Calculated properties

Pd$_{2}$Mg$_{9}$Y$_{3}$ (space group Immm, no. 71)
functional: r²SCAN
bare intraband plasma frequency ħω_p: 3.49 eV
minimum unscreened ħω_p over polarizations: 3.35 eV
lowest bulk plasmon energy: 11.46 eV
localised surface plasmon Q factor (−ε$_{1}$/ε$_{2}$) for 633 nm light: 0.88
solar absorptivity of the opaque material: 32 %
luminous transmittance of a 10 nm thick film: 39 %

CaZrS$_{3}$O$_{12}$ (space group R3c, no. 161)
functional: r²SCAN
average net Bader charge per Ca atom: 1.71 e
average net Bader charge per Zr atom: 2.82 e
average net Bader charge per S atom: 4.14 e
average net Bader charge per O atom: -1.41 e

Sc3Ni2In3 (space group P-62m)
functional: r²SCAN
partial DOS of Sc 3d states at E$_{F}$ per eV and Sc atom: 0.70
partial DOS of Ni 3d states at E$_{F}$ per eV and Ni atom: 0.27
partial DOS of In 5s states at E$_{F}$ per eV and In atom: 0.026
partial DOS of In 5p states at E$_{F}$ per eV and In atom: 0.37

PdGa8 (space group I4/mmm)
functional: r²SCAN
partial DOS of Pd 4d states at E$_{F}$ per eV and Pd atom: 0.24
partial DOS of Ga 4s states at E$_{F}$ per eV and Ga atom: 0.12
partial DOS of Ga 4p states at E$_{F}$ per eV and Ga atom: 0.31

HfRa$_{2}$Se$_{2}$S$_{2}$ (space group I4/mmm, no. 139)
functional: r2SCAN+rVV10
V$_{zz}$ at the Ra nucleus: -1.24 ×10²¹ V/m²
(V$_{xx}$ − V$_{yy}$)/V$_{zz}$ at the Ra site: 0.00
V$_{zz}$ at the Hf nucleus: 2.92 ×10²¹ V/m²
(V$_{xx}$ − V$_{yy}$)/V$_{zz}$ at the Hf site: 0.00
abs(C$_{Q}$) for Hf: 238 MHz
frequency of the uppermost Hf NQR line: 50.9 MHz

Ir$_{4}$Y$_{2}$Ge$_{3}$Si (space group P$\bar{4}$m2, no. 115)
functional: r²SCAN
remark: metallic, and in good metals electrons carry most of the heat
Pugh's ratio B/G: 3.32
longitudinal acoustic velocity: 4.71 km s⁻¹
transverse sound velocity: 2.18 km s⁻¹
v$_{m}$: 2.46 km s⁻¹
T$_{D}$: 282 K
minimum phonon thermal conductivity: 0.75 W m⁻¹ K⁻¹

NpLiRbBr$_{5}$ (space group C2/c, no. 15)
functional: HSE06
theoretical band gap E$_{g}$: 3.79 eV

Ga$_{2}$AgBaGe (space group Imm2, no. 44)
functional: r²SCAN
V$_{zz}$ at the Ba nucleus: 3.53 ×10²¹ V/m²
(V$_{xx}$ − V$_{yy}$)/V$_{zz}$ at the Ba site: 0.19
abs(C$_{Q}$) for Ba: 20.1 MHz
frequency of the uppermost Ba NQR line: 10.1 MHz
V$_{zz}$ at the Ag nucleus: -5.23 ×10²¹ V/m²
(V$_{xx}$ − V$_{yy}$)/V$_{zz}$ at the Ag site: 0.77

Ba2Sb2O5 (space group Pnma)
functional: HSE06
theoretical band gap E$_{g}$: 3.38 eV

Ce$_{4}$N$_{2}$Te$_{2}$Se (space group C2/m, no. 12)
functional: r2SCAN+rVV10
volume: 25.7 A^3/atom

CrAl$_{2}$O$_{5}$ (space group C2/c, no. 15)
functional: r2SCAN+U
elastic stiffness constant C$_{46}$: 18.0 GPa

Mo$_{3}$Lu$_{2}$O$_{12}$ (space group C2/c, no. 15)
functional: r²SCAN
average net Bader charge per Lu atom: 2.31 e
average net Bader charge per Mo atom: 2.79 e
average net Bader charge per O atom: -1.08 e

Rh$_{5}$HfSc$_{4}$ (space group P4/mmm, no. 123)
functional: r²SCAN
reflectance at a wavelength of 450 nm: 30 %
reflectance at a wavelength of 550 nm: 40 %
reflectance at a wavelength of 633 nm: 54 %
reflectance at a wavelength of 650 nm: 55 %

Ti4SnC2S (space group P-6m2)
functional: r²SCAN
shear modulus μ: 111 GPa
elastic modulus: 271 GPa
lateral contraction ratio ν: 0.22
mass per unit volume: 5.56 g/cm³
bulk modulus B: 160 GPa
elastic anisotropy index Aᵁ: 0.03

YICl (space group C2/m, no. 12)
functional: r2SCAN+rVV10
volume: 31.4 A^3/atom

BaB2S4 (space group R-3)
functional: r2SCAN+rVV10
Ba 5p electron count per atom (filled states): 6.0
band center ε_5p − E$_{VBM}$ of occupied Ba states: -11.76 eV
B 2p electron count per atom (filled states): 2.3
S 3p electron count per atom (filled states): 4.6
band center ε_3p − E$_{VBM}$ of occupied S states: -2.11 eV

LaMgSn (space group P63/mmc)
functional: r²SCAN
optical dielectric constant (real part, 633 nm): 1.8
imaginary permittivity ε″ at 633 nm: 13

Ga$_{2}$Zn$_{2}$ZrSc (space group P$\bar{3}$m1, no. 164)
functional: r²SCAN
absorptive part of the interband relative permittivity at 0.5 eV: 40
absorptive part of the interband relative permittivity at 0.75 eV: 42
absorptive part of the interband relative permittivity at 1 eV: 31
absorptive part of the interband relative permittivity at 1.25 eV: 26
absorptive part of the interband relative permittivity at 1.5 eV: 22
absorptive part of the interband relative permittivity at 2 eV: 17

Ge$_{3}$SiO$_{8}$ (space group P3$_{2}$21, no. 154)
functional: r²SCAN
energy separation between the two highest valence bands: 0.00 eV

PdNiSi$_{2}$ (space group P2$_{1}$/m, no. 11)
functional: r²SCAN
formation enthalpy: -0.47 eV atom⁻¹

C$_{14}$H$_{19}$BrO$_{4}$ (space group P2$_{1}$, no. 4)
functional: r2SCAN+rVV10
C 2p electron count per atom (filled states): 2.7
band center ε_2p − E$_{VBM}$ of occupied C states: -4.87 eV
H 1s electron count per atom (filled states): 0.7
band center ε_1s − E$_{VBM}$ of occupied H states: -4.88 eV
O 2p electron count per atom (filled states): 4.5
band center ε_2p − E$_{VBM}$ of occupied O states: -3.61 eV

Ni$_{9}$LaCa$_{2}$ (space group R$\bar{3}$m, no. 166)
functional: r²SCAN
plasma frequency ω$_{p}$: 2.82 eV
v$_{F}$,rms: 2.68 ×10⁵ m/s
product of resistivity and mean free path: 18.3 ×10⁻¹⁶ Ω m²
smallest intraband plasma frequency: 2.60 eV
plasma frequency along the direction where it is highest: 2.92 eV
electrical resistivity times electron mean free path (ρ·λ) for transport along the best axis: 17.2 ×10⁻¹⁶ Ω m²

Ca$_{3}$Sr$_{2}$As$_{4}$ (space group P2$_{1}$/c, no. 14)
functional: HSE06
theoretical band gap E$_{g}$: 1.03 eV

GaNi$_{5}$ (space group Cmmm, no. 65)
functional: r²SCAN
elastic stiffness constant C$_{11}$: 281 GPa
elastic stiffness constant C$_{12}$: 170 GPa
elastic stiffness constant C$_{13}$: 168 GPa
elastic stiffness constant C$_{22}$: 273 GPa
elastic stiffness constant C$_{23}$: 175 GPa
elastic stiffness constant C$_{33}$: 275 GPa

hilgardite-type Ba$_{2}$B$_{5}$O$_{9}$Cl
functional: r2SCAN shifted to the HSE06 gap
zero-frequency electronic refractive index: 1.64
ion-clamped dielectric constant: 2.70
index of refraction at 589 nm: 1.66
long-wavelength birefringence: 0.007
birefringence at a wavelength of 589 nm: 0.007
ν$_{d}$: 72

Y5IrPd2 (space group Pbam)
functional: r²SCAN
first-neighbor distance r(Y–Ir): 2.72 angstrom
first-neighbor distance r(Y–Pd): 2.98 angstrom

InAu$_{2}$Ce (space group Fm$\bar{3}$m, no. 225)
functional: r²SCAN
partial DOS of Ce 5d states at E$_{F}$ per eV and Ce atom: 0.66
partial DOS of Ce 4f states at E$_{F}$ per eV and Ce atom: 0.76
partial DOS of Au 5d states at E$_{F}$ per eV and Au atom: 0.090
partial DOS of In 5s states at E$_{F}$ per eV and In atom: 0.025
partial DOS of In 5p states at E$_{F}$ per eV and In atom: 0.53

RhLaAs (space group I4$_{1}$md, no. 109)
functional: r²SCAN
(ρλ)_max (worst transport axis): 33.3 ×10⁻¹⁶ Ω m²

BaK$_{4}$Si$_{3}$O$_{9}$ (space group Ama2, no. 40)
functional: HSE06
theoretical band gap E$_{g}$: 6.04 eV

Ti3MoPd2 (space group Cmmm)
functional: r²SCAN
bare intraband plasma frequency ħω_p: 3.52 eV
minimum unscreened ħω_p over polarizations: 3.31 eV
lowest bulk plasmon energy: 12.07 eV
solar absorptivity of the opaque material: 40 %
luminous transmittance of a 10 nm thick film: 15 %
spectral width of the indefinite-permittivity range: 0.00 eV

Pt$_{3}$Mn (space group I4/mmm, no. 139)
functional: r²SCAN
Mn 3d electron count per atom (filled states): 5.5
centre of gravity of the occupied Mn 3d states with respect to the Fermi energy: -3.03 eV
Pt 5d electron count per atom (filled states): 9.0
centre of gravity of the occupied Pt 5d states with respect to the Fermi energy: -3.47 eV

RaIn2I8 (space group C2/m)
functional: r2SCAN+rVV10
In 5s electron count per atom (filled states): 1.0
band center ε_5s − E$_{VBM}$ of occupied In states: -5.68 eV
In 5p electron count per atom (filled states): 1.6
I 5p electron count per atom (filled states): 5.3
band center ε_5p − E$_{VBM}$ of occupied I states: -1.22 eV